At the r2SCAN level, glassy Si18.5Al10.6P5.1O65.8 (remark: a learned potential made the glass) shows a static relative permittivity of 4.375.
According to r2SCAN, glassy Al23.4La13.3Ta2.3O60.9 (remark: a learned potential made the glass) has a static relative permittivity of 14.667.
According to r2SCAN, glassy Hf21.1La14.7O64.2 (remark: a learned potential made the glass) has a static relative permittivity of 21.739.
According to r2SCAN, amorphous Ge47Se53 (remark: a learned potential made the glass) has a static relative permittivity of 20.154.
At the r2SCAN level, amorphous Si79Al21 oxide (remark: a learned potential made the glass) shows a static relative permittivity of 4.255.
According to r2SCAN, glassy Y31.2Hf9Al2.6O34.3N22.9 (remark: a learned potential made the glass) has a static relative permittivity of 21.739.
At the r2SCAN level, glassy Si24.1Ba5.8Al5.4Ca3.5O52N9.2 (remark: a learned potential made the glass) shows a static relative permittivity of 8.286.
According to r2SCAN, glassy Ta23.3Si6.2O70.5 (remark: a learned potential made the glass) has a static relative permittivity of 14.664.
According to r2SCAN, amorphous Si29Te39S32 (remark: a learned potential made the glass) has a static relative permittivity of 7.699.
At the r2SCAN level, glassy In20.8Ga19.2O60 (remark: a learned potential made the glass) shows a static relative permittivity of 14.175.
At the r2SCAN level, glassy Si23.9B11.3O64.8 (remark: a learned potential made the glass) shows a static relative permittivity of 3.588.
According to r2SCAN, amorphous Ta59Ti31Hf10 oxide (remark: a learned potential made the glass) has a static relative permittivity of 21.436.
At the r2SCAN level, amorphous Si62B28Ca10 oxynitride with 58% N (remark: a learned potential made the glass) shows a static relative permittivity of 6.951.
At the r2SCAN level, glassy germanium-silicon-selenium (29 at.% Ge, 32 at.% Si and 39 at.% Se) (remark: a learned potential made the glass) shows a static relative permittivity of 12.810.
According to r2SCAN, glassy B23.2Al16.8O60 (remark: a learned potential made the glass) has a static relative permittivity of 5.658.
At the r2SCAN level, glassy germanium-arsenic-selenium (35 at.% Ge, 26 at.% As and 39 at.% Se) (remark: a learned potential made the glass) shows a static relative permittivity of 15.213.
According to r2SCAN, glassy SiN0.538 (2.403 g/cm3) (remark: a learned potential made the glass) has a static relative permittivity of 12.304.
According to r2SCAN, glassy Si23.6B7.4Al4.2O64.7 (remark: a learned potential made the glass) has a static relative permittivity of 4.086.
According to r2SCAN, glassy Al29Si9.2O61.8 (remark: a learned potential made the glass) has a static relative permittivity of 8.117.
According to r2SCAN, amorphous Si84B16 oxynitride with 83% N (remark: a learned potential made the glass) has a static relative permittivity of 7.419.
At the r2SCAN level, glassy germanium-silicon-tellurium (26 at.% Ge, 14 at.% Si and 60 at.% Te) (remark: a learned potential made the glass) shows a static relative permittivity of 16.072.
At the r2SCAN level, glassy Al18.9Hf9.4La7.5Si1.9O62.3 (remark: a learned potential made the glass) shows a static relative permittivity of 13.596.
At the r2SCAN level, glassy Si29.1Al5.1O65.8 (remark: a learned potential made the glass) shows a static relative permittivity of 4.195.
At the r2SCAN level, glassy Si22.2Mg18.2O53.7N6 (remark: a learned potential made the glass) shows a static relative permittivity of 6.958.